{"formula": "HfO2 in the tetragonal P42/nmc structure with Y replacing 12.5% of the cations, charge-balanced by vacancies on 3.12% of the O sites", "case": "εxx = εyy = 0% referred to the polar phase's (111) plane, this phase's own lowest-energy orientation, one SQS realization, Hf28Y4O62", "xc": "r2SCAN+rVV10", "remark": "this method missed its lab check; the tetragonal cell is distorted, and is tetragonal only on average", "energy relative to the polar o-phase (Pca2_1) film [meV per formula unit]": -6.2}
{"formula": "monoclinic HfO2, space group P21/c, doped with gadolinium (12.5% of cation sites) and containing 3.12% compensating oxygen vacancies", "case": "εxx = εyy = +2% referred to the polar phase's (111) plane, this phase's own lowest-energy orientation, one SQS realization, Hf28Gd4O62", "xc": "DFT (PBEsol)", "remark": "not checked against measurements", "energy relative to the polar o-phase (Pca2_1) film [meV per formula unit]": 4.5}
{"formula": "antipolar orthorhombic (Pbca) HfO2 doped with 6.25 cat.% In, charge-compensated by oxygen vacancies on 1.56% of the O sites", "case": "εxx = εyy = +2% referred to the polar phase's (111) plane, this phase's own lowest-energy orientation, one SQS realization, Hf30In2O63", "xc": "r2SCAN meta-GGA", "remark": "not checked against measurements", "energy relative to the polar o-phase (Pca2_1) film [meV per formula unit]": -7.9}
{"formula": "antipolar orthorhombic (Pbca) HfO2 with Y on 6.25% of the cation sites and Ta on 6.25% of the cation sites", "case": "clamped to the polar phase's (001) plane at +2% biaxial strain, in its own lowest orientation, one quasi-random Hf28Y2Ta2O64 cell", "xc": "r2SCAN+rVV10", "remark": "not checked against measurements", "energy relative to the polar o-phase (Pca2_1) film [meV per formula unit]": -24.4}